Computed values

compound  symmetry  case  theory  remark  site-projected net spin of p character (PAW sphere) [electrons]
alpha-quartz SiO2  -  potassium-zirconium pair (K_i–Zr_Si), charge 0, spin 1/2, about C1 symmetry, nucleus: O with 2 Si at 1.62 Å, 3.31 Å from the atom with the most spin  HSE06  this charge is never the stable one  0.003
HfZrO4  Pc  hydrogen-aluminum pair (H_i–Al_Hf), polar orthorhombic phase, Hf and Zr in alternate (001) planes, charge +1, spin 1/2, about C1 symmetry, nucleus: O with 1 H at 0.98 Å, 1 Al at 1.94 Å, 1 Zr at 2.43 Å and 1 Hf at 2.59 Å, 2.48 Å from the atom with the most spin  HSE06  a lower, rearranged state exists  0.056
α-Al2O3  R-3c  C on Al's site next to C on Al's site, charge +3, spin 1/2, about C1 symmetry, nucleus: O with 4 Al at 1.87 to 2.05 Å, 2.47 Å from the atom with the most spin  HSE06  -  0.117
MgO  Fm-3m  vacancy-titanium pair (V_Mg–Ti_Mg), charge +1, spin 1/2, about Cs symmetry, nucleus: O with 6 Mg at 2.08 to 2.14 Å, 2.93 Å from the atom with the most spin  HSE06  HSE06, which gave the structure, may spread the hole too far  0.031
m-HfO2  -  lutetium-indium pair (Lu_Hf–In_Hf), charge -1, spin 1/2, about C1 symmetry, nucleus: O with 2 Hf at 2.00 to 2.09 Å and 1 Lu at 2.15 Å, 2.83 Å from the atom with the most spin  HSE06  this charge is never the stable one  0.020
InGaZnO4  P2/m  cobalt-for-gallium substitution (Co_Ga), Ga and Zn ordered in rows, charge -1, spin 3/2, about Cs symmetry, nucleus: O with 1 Ga at 1.85 Å, 2 Zn at 1.96 Å and 1 Co at 2.26 Å, 2.26 Å from the atom with the most spin  HSE06  -  0.025
rutile GeO2  P42/mnm  As on Ge's site next to interstitial H, charge +1, spin 1/2, about C1 symmetry, nucleus: O with 1 H at 0.99 Å, 2 Ge at 1.95 to 1.98 Å and 1 As at 2.21 Å, 2.21 Å from the atom with the most spin  HSE06  this charge is never the stable one  0.071
monoclinic ZrO2  P21/c  Ga on Zr's site next to N on O's site, charge +1, spin 1/2, on the O site with 3 Zr at a mean 2.09 Å, about C1 symmetry, nucleus: O with 1 N at 1.38 Å and 3 Zr at 2.18 to 2.38 Å, 1.38 Å from the atom with the most spin  HSE06  this charge is never the stable one  0.110
β-Ga2O3  C2/m  Ag on Ga's site, charge -1, spin 1/2, on the Ga site with 6 O at a mean 2.00 Å, about C1 symmetry, nucleus: O with 2 Ga at 1.81 to 1.90 Å and 1 Ag at 2.15 Å, 2.15 Å from the atom with the most spin  HSE06  -  0.105
alpha-GaN  -  silicon-lithium pair (Si_Ga–Li_Ga), charge 0, spin 1/2, about Cs symmetry, nucleus: Li with 3 N at 1.95 to 2.02 Å, part of the defect, 2.47 Å from the atom with the most spin  HSE06  -  0.001
w-AlN  -  beryllium-boron pair (Be_Al–B_Al), charge 0, spin 1/2, about C1 symmetry, nucleus: N with 1 B at 1.67 Å and 3 Al at 1.93 to 1.94 Å, 2.5 Å from the atom with the most spin  HSE06  -  0.062
hexagonal La2O3  -  vacancy-hafnium pair (V_La–Hf_La), charge -1, spin 1/2, about C1 symmetry, nucleus: O with 1 Hf at 2.09 Å, 1 O at 2.20 Å and 2 La at 2.41 to 2.56 Å, part of the defect, 2.2 Å from the atom with the most spin  HSE06  this charge is never the stable one; not fully relaxed  0.390